First-principles data

We ran MS1 on neutral Va_P (next to 1 Ga and 3 In) in As3GaIn4P2 (P1, No. 1) (pure-element reservoirs, 30-atom supercell) (remark: doubtful: it includes the strain energy of another functional's geometry) and found that its energy of formation is 2.71 eV.
When neutral Ge_Te (site 2 of 3) in Ge7S2Se2Te3 (Cm, No. 8) (pure-element reservoirs, 56-atom supercell) is calculated with DFT (LDA), the energy of formation is 1.39 eV.